Computed values

| compound | symmetry | case | method | formation energy [eV/atom] |
|---|---|---|---|---|
| As19 Cr1 Tc9 Te1 | Pm, monoclinic | - | r2SCAN+rVV10 | -0.24 |
| Ca1 O8 Sr1 W2 | C2/m, monoclinic | - | PBE0 | -2.64 |
| Cs1 Lu1 O8 W2 | P-3m1, trigonal | - | DFT-r2SCAN | -2.73 |
| Ba1 K1 Si1 Te3 | C2/m, monoclinic | - | DFT-r2SCAN | -1.13 |
| Ba4 Hf3 O12 | C2/c, monoclinic | - | r2SCAN+rVV10 | -3.23 |
| C3 Ca20 O42 Si8 | P1, triclinic | - | DFT-r2SCAN | -3.09 |
| Al3 Mo1 O6 | R32, rhombohedral | - | r2SCAN+U | -3.00 |
| Se1 V1 | P63/mmc, hexagonal | no spin | DFT-r2SCAN | -0.57 |